We ran MACE-MPA-0 (machine-learned potential) on orthorhombic Cu2PbBaTe4 [Imma] (remark: doubtful: the cell and its end members may not have kept one structure) and found that its energy of mixing from BaCuTe2 and PbCuTe2 in the P4/nmm structure is -7.118 meV/atom.
We ran HISS+SOC on tetragonal NiTa(001) [P4/nmm] (11.5 Å film) and found that its work function is 4.7 eV.